Q: What does RPBE//rev-vdW-DF2 give for the surface reaction CHNH2_ads → NH2_ads + CH_ads on NiAl(100), Al termination (remark: not checked against measurements)?
A: The surface reaction energy ΔE, each adsorbate in its own cell is -1.44 eV.

Task: estimate the HSE06-D3(BJ)//r2SCAN+rVV10 with a ωB97M-V cluster correction result for the reaction O-H* + SiHMe(OEt)2 → O-SiHMe(OEt)* + EtOH (first ligand exchange) on α-cristobalite SiO2(101) with 4.9 single silanols per nm² (1.63 nm² cell) (remark: not checked against measurements).
Answer: energy of adsorption of the unreacted species (exothermic taken as negative) -1.08 eV, reaction energy with reactants and products at infinite separation -0.67 eV, energy of the adsorbed products relative to the separated reactants, prior to desorption -1.11 eV and energy of desorption of the volatile reaction product 0.45 eV

Q: What does HSE06 ΔSCF on r2SCAN+rVV10 geometries give for a Cl atom (in Cl3Zr; bonded to Zr; one of 3 alike) of reacted ZrCl4 (split into Cl3Zr (on Si) and Cl (on Si)) on bare Si(111), with adatoms and rest atoms (2×2) (coverage 0.65 per nm²) (remark: its lab check passed, but had no case like this; the real surface's full reconstruction is left out; other products may be lower)?
A: The Cl 2p3/2 BE (vs. E_vac of the adsorbate-free surface, one-point calibration to experiment) is 203.42 eV.

Q: What does PBE0-D3(BJ)/SMD//B3LYP-D4 give for the H3O⁺-assisted cleavage of the Si–N bond of Si(NH2)2F-N(SiH3)2 (a Si3N4 model cluster) by H3PO4 in water (3 additional explicit water molecules, 1 M preassociated etchant, associative pathway) (remark: this method missed its lab check)?
A: The G_rel of the reactant complex (RC) at 25 °C, with the infinitely separated reactants set to zero is -9.9 kJ mol⁻¹, the free energy of intermediate 1 (adduct) at 25 °C with respect to the separated reactants is -32.0 kJ mol⁻¹, the G(TS2) − G(separated reactants) for H transfer at 25 °C is -33.6 kJ mol⁻¹, the Gibbs free energy of the second intermediate (adduct) relative to the separated reactants at 25 °C is -67.1 kJ mol⁻¹, the Gibbs free energy change for forming the third intermediate (adduct) from the isolated reactants at 25 °C is -84.3 kJ mol⁻¹ and the ΔG for forming the fourth intermediate, an adduct, from the isolated reactants at 25 °C is -82.8 kJ mol⁻¹.

Q: What does r²SCAN give for an In atom (neighbours O at 2.10, 2.13, 2.14 and 2.18 Å; H at 1.92 Å; nearest metal In at 3.16 Å; 1.92 Å from the defect) at an O vacancy holding one H (charge +1; as H on metal; the missing O was bonded to 3 In and 1 Zn; nearest metals In at 2.2 Å, In at 2.3 Å, Zn at 2.5 Å, In at 2.6 Å and Ga at 3.3 Å) in amorphous phase of In-Ga-Zn-O with 4:1:1 cation stoichiometry (remark: such values missed their lab check, which had only other elements; a learned potential made the glass)?
A: The ¹¹⁵In C_Q is 291 MHz and the EFG asymmetry parameter η is 0.37.

Task: estimate the PBEsol ΔSCF on r2SCAN+rVV10 geometries result for a C atom (in C4H12HfN2; bonded to 3 H and N; one of 4 alike) of the adsorbed product of the step O-H* + O-Hf(NMe2)3* → (O)2Hf(NMe2)2* + HNMe2 (earlier: Hf(NMe2)4 binds at O-H and loses NMe2 as HNMe2) on amorphous Ta2O5 with 4.7 OH per nm² (coverage 0.79 per nm²) (remark: not checked against measurements; one small patch, and a learned potential made the glass; the surface is metastable, as it has a lower form; the product may have lower forms).
Answer: C 1s CLS referenced to C bonded to 3 H and N in free Hf(NMe2)4, average of 8 like atoms -0.42 eV

Q: What does BEEF-vdW on rev-vdW-DF2 geometries give for an ordered monolayer of the aminosilane C10H12F5NSi (O-H* + R-SiMe2(NMe2) → O-SiMe2R* + HNMe2, R = pentafluorophenyl) on 4H-SiC(0001) surface with 1 ML OH (one per outermost Si atom) (grafting density 2.44 molecules/nm², 1 per simulation cell) (remark: not checked against measurements; on the hexagonally stacked one of this polytype's two terraces)?
A: The per-molecule reaction energy ΔEr (from the uncoated surface and gaseous reactant, ΔEr < 0 favorable) is 0.64 eV.

Task: estimate the r²SCAN result for a hydroxyl's H at an O vacancy holding two H (charge +2) in amorphous phase of In-Ga-Zn-O with 1:4:1 cation stoichiometry (remark: such values missed their lab check, which had only other elements; a learned potential made the glass; some sites aren't minima in HSE06; some sites include a lasting rearrangement of the glass).
Answer: ²H C_Q magnitude (mean of 9 sites) 0.234 MHz, ²H C_Q magnitude (min. of 9 sites) 0.172 MHz, unsigned quadrupolar coupling C_Q of the ²H nucleus, greatest value among 9 sites 0.289 MHz and variability (1 SD) in the magnitude of the ²H QCC (C_Q) across 9 sites 0.033 MHz

Task: estimate the optB88-vdW//rev-vdW-DF2 result for the reaction Co(iPr-amd)2(g) + 12 O2(g) → Co(s) + 12 CO2(g) + 4 HCN(g) + 15 H2(g) (iPr-amd: N,N'-diisopropylacetamidinate) (remark: this method missed its lab check, putting depositions too far uphill).
Answer: E_elec(products) − E_elec(reactants) -37.28 eV, ΔG_rxn (200 °C, each gas at 1 bar) -51.33 eV, ΔG_rxn (300 °C, each gas at 1 bar) -53.63 eV and ΔG_rxn (400 °C, each gas at 1 bar) -55.97 eV

Task: estimate the r²SCAN result for N solute at the Σ9(114)[1-10] STGB in bcc W (optimal segregation site, A = 0.85 nm² per solute atom).
Answer: smallest N-W spacing around the N solute 2.04 angstrom, Q_Bader(N solute) -1.55 e and Voronoi volume of the N solute 11.5 Å³

Task: estimate the r2SCAN on HSE06 geometries result for a Re-for-Si substitution in zinc-blende Si0.5Ge0.5 (an ordered alloy, charge +1, spin 1, about Td symmetry, nucleus: Si with 4 Ge at 2.40 to 2.41 Å, 3.96 Å from the atom with the most spin, mean of 12 alike) (remark: the isotropic part lacks core polarization).
Answer: ²⁹Si isotropic hyperfine coupling constant -15.2 MHz and ²⁹Si dipolar hyperfine coupling T (A∥ = a_iso + 2T) -1.65 MHz

Q: What does RPBE//r2SCAN+rVV10 give for the reaction CH3* + H* → CH4(g) (recombinative desorption) at two bonded surface atoms (Ga-CH3 and N-H) on otherwise clean GaN(10-10), strained by +1.5% in its plane (1.35 nm² cell) (remark: not checked against measurements)?
A: The energy of reaction to the separated products is 1.09 eV, the ΔE_rxn (adsorbed products, before desorption) is 1.19 eV and the desorption energy of the volatile product is -0.11 eV.